{"compound": "α-cristobalite SiO2(101) slab bearing 4.9 single silanols (≡Si-OH) per square nanometer of surface", "system": "band of the Si-O stretch of OH bonded to Si (mixed with the motion of the slab's own bonds; bend of OH bonded to Si; the higher in wavenumber of 2 such; 3 modes per cell) at the reacting site before the step O-SiMe3* + [AlMe2(OiPr)]2 → O-Al2Me3(OiPr)2* + SiMe4 (earlier: SiMe3(NMe2) binds at O-H and loses NMe2 as HNMe2), supercell cross-section 1.6 nm²", "method": "rev-vdW-DF2", "remark": "not checked against measurements", "out-of-plane IR intensity per cell [km/mol]": 11}